Computed values

Al2SnSe4 (C2) by vdW-DF-cx → density ρ 4.42 g cm⁻³, energy above the convex hull of competing phases 90 meV atom⁻¹
Y<sub>4</sub>Te<sub>3</sub>S<sub>4</sub> (C2/m, monoclinic) by r2SCAN meta-GGA → density ρ 4.69 g cm⁻³, energy above the convex hull of competing phases 4 meV atom⁻¹, cohesion energy 5.17 eV/atom
Ni3B12S8 (R-3m) by r2SCAN meta-GGA → density ρ 3.29 g cm⁻³, energy above the convex hull of competing phases 78 meV atom⁻¹, cohesion energy 5.20 eV/atom
TlCu<sub>4</sub>Ga<sub>3</sub>Cl<sub>16</sub> (Cc, monoclinic) by r2SCAN meta-GGA → density ρ 3.30 g cm⁻³, energy above the convex hull of competing phases 61 meV atom⁻¹, cohesion energy 2.96 eV/atom
MgH2F4 (P21/c) by r2SCAN+rVV10 → density ρ 2.67 g cm⁻³, energy above the convex hull of competing phases 21 meV atom⁻¹, cohesion energy 4.03 eV/atom
1T-ZrS2 (P-3m1) by rev-vdW-DF2 → density ρ 3.83 g cm⁻³, energy above the convex hull of competing phases -40 meV atom⁻¹; vs measured: density 3.87 g/cm³ (C6 (CdI2 type), 298 K)
SrGeCl<sub>4</sub> (P2<sub>1</sub>, monoclinic) by vdW-DF-cx → density ρ 3.37 g cm⁻³, energy above the convex hull of competing phases -1 meV atom⁻¹
Zn<sub>2</sub>InNbO<sub>6</sub> (R3, rhombohedral) by r2SCAN+rVV10 → density ρ 6.39 g cm⁻³, energy above the convex hull of competing phases 45 meV atom⁻¹, cohesion energy 5.15 eV/atom